DFT results

Q: What does HSE06 give for Al25N27Y2 in F222, orthorhombic?
A: The calculated bandgap is 3.71 eV.

Q: What does HSE06 give for CdCsLaTe3 in Cmcm, orthorhombic?
A: The calculated bandgap is 2.41 eV.

Q: What does an optimally tuned hybrid with spin-orbit coupling give for Li6S2Te in Immm, orthorhombic?
A: The calculated bandgap is 4.23 eV.

Task: estimate the DD-RSH-CAM with spin-orbit coupling result for Al2CuN4P in I-42m, tetragonal.
Answer: calculated bandgap 3.91 eV